Simulation summary

2H-CuGaO2 in P63/mmc | r2SCAN shifted to the HSE06 gap | refractive index at 589 nm (E ⊥ c) 2.29 | index of refraction for c-polarized light (589 nm) 2.02
VWFe in P4/nmm | r2SCAN | R(450 nm) 60 % | R(550 nm) 57 % | R(633 nm) 55 % | R(650 nm) 55 %
SnY4PS2 in P2/m, no. 10 | r2SCAN | V/N 24 A^3/atom
Ga2Pd3La2 in Cmcm, no. 63 | r2SCAN | first-neighbor distance r(Pd–Ga) 2.59 Å | first-neighbor distance r(La–Pd) 3.02 Å
Ru2FeW in P4/mmm, no. 123 | r2SCAN + spin-orbit coupling | orbital moment μL of Fe for spins parallel to the c axis 0.060 μ_B | orbital contribution to the Fe magnetic moment with spins oriented along the a axis 0.055 μ_B
Mg2FePtO6 in R3 | HSE06 | magnitude of the largest Fe magnetic moment within atomic spheres 3.93 μ_B | magnitude of the largest Pt magnetic moment within atomic spheres 0.26 μ_B
Sc2Mn2Ga2C in C2/m | r2SCAN | normalized volume derivative of the magnetic moment, (V/M)(dM/dV) 1.15 | bulk modulus under hydrostatic loading 91.7 GPa
ZrY2Si2 in P4/mbm, no. 127 | r2SCAN | 4d-projected electron count per Y site in the occupied bands 2.1 | Y 4d-band center vs. EF (occupied states) -1.93 eV | 4d-projected electron count per Zr site in the occupied bands 3.0 | Zr 4d-band center vs. EF (occupied states) -1.28 eV | 3p-projected electron count per Si site in the occupied bands 3.1 | Si 3p-band center vs. EF (occupied states) -2.48 eV
NiBi2PbO6 in R3, no. 146 | r2SCAN+U shifted to the HSE06 gap | photon energy hν at the 1 per micron onset of direct absorption 3.16 eV | computed absorption edge offset above Eg 0.15 eV | photon energy hν at the 10 per micron onset of direct absorption 3.35 eV | direct absorption coefficient at 589 nm 0.00 per μm | ideal PCE at 0.5 μm absorber thickness (direct transitions only) 3.0 %
UGeI6 in C2/m, no. 12 | r2SCAN+rVV10 | first-neighbor distance r(Ge–I) 2.98 Å | first-neighbor distance r(U–I) 2.99 Å
SnAg3La4 in I4/mmm, no. 139 | r2SCAN | shear modulus 14.9 GPa | Young's modulus of elasticity 41.1 GPa | Poisson ratio (ν) 0.37 | ρ 7.21 g/cm^3 | bulk modulus under hydrostatic loading 54.3 GPa | universal elastic anisotropy index 1.3
La5PdIn2 in Pbam | r2SCAN (remark: metallic, and in good metals electrons carry most of the heat) | Pugh's ratio B/G 2.78 | longitudinal wave velocity 2.79 km s⁻¹ | shear-wave speed cs 1.38 km s⁻¹ | average sound speed v_avg 1.55 km s⁻¹ | characteristic Debye temperature Θ 145 K | κph,min 0.31 W/(m·K)
Na4P2O7 in P212121, no. 19 | r2SCAN | single-crystal elastic constant C11 83.0 GPa | single-crystal elastic constant C12 37.7 GPa | single-crystal elastic constant C13 15.2 GPa | single-crystal elastic constant C22 102 GPa | single-crystal elastic constant C23 26.7 GPa | single-crystal elastic constant C33 110 GPa
Mg2Te3O8 in C2/c, no. 15 | r2SCAN | Pugh's ratio B/G 1.42 | longitudinal wave velocity 4.46 km s⁻¹ | shear-wave speed cs 2.69 km s⁻¹ | average sound speed v_avg 2.97 km s⁻¹ | characteristic Debye temperature Θ 362 K | κph,min 0.92 W/(m·K)
BiPdLa in P63/mmc, no. 194 | r2SCAN+rVV10 | reflection dip wavelength λ_dip 460 nm | minimum reflectance of the dip 42 %
KNaRuO4 in P21/m | HSE06 | computed band gap 2.6 eV